PBEsol run on NiAl in Pm-3m, randomly placed Ag atoms on Al sites, 2.8 per 100 lattice sites, or 6% of the Al sites finished: shortest Ag–Ag distance = 2.83 Å, closest Ag···Al contact = 2.74 Å, closest Ag···Ni contact = 2.53 Å, shortest Al–Al distance = 2.80 Å, closest Al···Ni contact = 2.37 Å, shortest Ni–Ni distance = 2.68 Å